DFT results

[rev-vdW-DF2] reaction Ir(EtCp)(cod)* → Ir(cod)* + (EtCp)* on Ir(111) precovered with 3.7 CO per nm², 1.61 nm² cell, cod: 1,5-cyclooctadiene (remark: this method missed its lab check on clean surfaces' barriers; the barrier may be too high, as the path starts above the reactants' lowest state; any barrier to entering the layer is left out; DFT didn't follow the whole path): apparent activation barrier, referenced to the gas-phase reactant = -0.19 eV
[rev-vdW-DF2] Ru(acac)3* -> Ru(acac)2* + acac* on Ru(10-15), CH3 precoverage 4.1 per nm², 1.69 nm² cell, acac: acetylacetonate (remark: this method missed its lab check on clean surfaces' barriers; any barrier to entering the layer is left out): apparent activation barrier, referenced to the gas-phase reactant = -3.00 eV